DFT results

| Compound | Space group | Functional | Result |
|---|---|---|---|
| Y8Si11 | Imm2, #44 | DFT-r2SCAN | ωp (E ∥ a) 2.4 eV; plasma frequency along the b axis 3.4 eV; plasma frequency ωp along c 1.9 eV |
| Ti4GaC3 MAX phase | - | DFT-r2SCAN | ωp (E ∥ a) 3.7 eV; plasma frequency ωp along c 1.6 eV |
| Nb5N6 | P63/mcm | DFT-r2SCAN | unscreened plasma frequency 2.8 eV; Fermi velocity vF (rms) 0.28 ×10⁶ m/s; spin-summed density of states at the Fermi energy 0.43 per eV per atom; Eliashberg coupling constant λ 1.17; electron–phonon transport coupling constant λtr 1.19; median phonon energy weighted by α_tr²F(ω)/ω 22 meV |
| Ni8Pd | I4/mmm, #139 | DFT-PBEsol | majority-spin plasma energy 5.0 eV; majority-spin electronic density of states N_↑(EF) 0.16 per eV per atom; λ (majority spin) 0.058; transport EPC parameter in the majority spin channel 0.057; ħω_p (minority spin) 4.4 eV; minority-spin density of states at the Fermi level 1.48 per eV per atom |
| FeCo | Fd-3m | DFT-PBEsol | majority-spin plasma energy 5.4 eV; majority-spin electronic density of states N_↑(EF) 0.16 per eV per atom; λ (majority spin) 0.081; transport EPC parameter in the majority spin channel 0.077; ħω_p (minority spin) 3.9 eV; minority-spin density of states at the Fermi level 0.87 per eV per atom |
| CaAg2 | Imma, #74 | DFT-r2SCAN | unscreened plasma frequency 5.3 eV; Fermi velocity vF (rms) 0.84 ×10⁶ m/s; ω_log 9.0 meV; α²F(ω)/ω-weighted RMS phonon energy 12 meV; product λ⟨ω²⟩ of electron-phonon coupling strength and mean-square phonon energy 30 meV²; λ-weighted median phonon energy 9.8 meV |
| ZrPd2Pt5 | I4/mmm | DFT-r2SCAN | unscreened plasma frequency 4.0 eV; Fermi velocity vF (rms) 0.30 ×10⁶ m/s; ω_log 12 meV; α²F(ω)/ω-weighted RMS phonon energy 14 meV; product λ⟨ω²⟩ of electron-phonon coupling strength and mean-square phonon energy 69 meV²; λ-weighted median phonon energy 12 meV |
| Sr3Pd4Ge4 | Immm | DFT-r2SCAN | ωp (E ∥ a) 4.8 eV; plasma frequency along the b axis 4.0 eV; plasma frequency ωp along c 2.4 eV |
| Y3Sc2Cu3 | Immm, #71 | DFT-r2SCAN | unscreened plasma frequency 3.4 eV; Fermi velocity vF (rms) 0.34 ×10⁶ m/s; ω_log 13 meV; α²F(ω)/ω-weighted RMS phonon energy 16 meV; product λ⟨ω²⟩ of electron-phonon coupling strength and mean-square phonon energy 140 meV²; λ-weighted median phonon energy 14 meV |
| WNiP | P-62m, #189 | DFT-r2SCAN | ωp (E ∥ a) 2.9 eV; plasma frequency ωp along c 3.0 eV |
| Zr4C2SbSe | P-6m2, #187 | PBEsol+SOC | unscreened plasma frequency 4.0 eV; Fermi velocity vF (rms) 0.55 ×10⁶ m/s; spin-summed density of states at the Fermi energy 0.34 per eV per atom; Eliashberg coupling constant λ 0.37; electron–phonon transport coupling constant λtr 0.39; median phonon energy weighted by α_tr²F(ω)/ω 18 meV |
| ScRhIrSi2 | I-4m2, #119 | PBEsol+SOC | unscreened plasma frequency 4.4 eV; Fermi velocity vF (rms) 0.51 ×10⁶ m/s; ω_log 20 meV; α²F(ω)/ω-weighted RMS phonon energy 27 meV; product λ⟨ω²⟩ of electron-phonon coupling strength and mean-square phonon energy 240 meV²; λ-weighted median phonon energy 18 meV |